[RPBE] Cl substituting for Al at the (211) twin boundary in θ-CuAl2, one solute atom per 0.74 nm² (remark: not checked against measurements; the solute relaxes over 1 Å off that site): E_seg at the most stable segregation site, relative to a substitutional site in bulk CuAl2 (negative if bound) = -0.69 eV